formula & case & functional & remark & shortest S–Rh interatomic distance [Å] & d$_{min}$(S-S) [Å] & Bader partial charge on the S solute [e] & normal expansion relative to the clean grain boundary [Å] \\
\hline
S solute at the fcc Rh Σ3 (112)[1$\bar{1}$0] STGB & interstitial, 5.65 solute atoms/nm² & r2SCAN meta-GGA & the solute changed the boundary's structure & 2.22 & 2.69 & -0.30 & 0.59 \\